Q: What does r²SCAN+rVV10 give for NO adsorbed on a free monolayer of h-BN (coverage 0.74 per nm², intact)?
A: The d_min(N_ads···B_surf), nonbonded is 3.01 Å and the maximum change in N–O bond length upon adsorption is 0.003 Å.